ZnCdSeS [Pm] by PBEsol => Zn–neighbour distance averaged over the 4 closest atoms 2.394 Å, Cd–neighbour distance averaged over the 4 closest atoms 2.574 Å
MgZnGeSiN4 [P1] by PBE => Zn–neighbour distance averaged over the 4 closest atoms 2.077 Å
Cd3Mn2ZnO6 [Cm] by PBE => Zn–neighbour distance averaged over the 4 closest atoms 2.047 Å, Mn–neighbour distance averaged over the 4 closest atoms 2.044 Å
ZnHg₃Cd₄Te₈ [C2] by PBEsol => Zn–neighbour distance averaged over the 4 closest atoms 2.657 Å, Hg–neighbour distance averaged over the 4 closest atoms 2.813 Å
MgCd₂Zn₃O₆ [Cm] by PBEsol => Zn–neighbour distance averaged over the 4 closest atoms 1.993 Å
ordered Cd₀.₂Zn₀.₈O [Cm] by PBE => Zn–neighbour distance averaged over the 4 closest atoms 2.006 Å
Mg₂Cd₂ZnCuO₆ [Cm] by PBEsol => Zn–neighbour distance averaged over the 4 closest atoms 2.010 Å, Cu–neighbour distance averaged over the 4 closest atoms 1.950 Å
Mg₂ZnCd₃O₆ [Cm] by r²SCAN => Zn–neighbour distance averaged over the 4 closest atoms 1.986 Å, Cd–neighbour distance averaged over the 4 closest atoms 2.175 Å
MgZn₂Cd₂O₅ [Cm] by PBEsol => Zn–neighbour distance averaged over the 4 closest atoms 1.983 Å, Cd–neighbour distance averaged over the 4 closest atoms 2.192 Å
ordered Zn₀.₇₅Cd₀.₂₅P₂ [C222] by PBEsol => Zn–neighbour distance averaged over the 4 closest atoms 2.428 Å
CdZn₂O₃ [Cm] by PBE => Zn–neighbour distance averaged over the 4 closest atoms 2.021 Å
CdMg₂ZnTe₄ [Pm] by PBEsol => Zn–neighbour distance averaged over the 4 closest atoms 2.661 Å, Mg–neighbour distance averaged over the 4 closest atoms 2.784 Å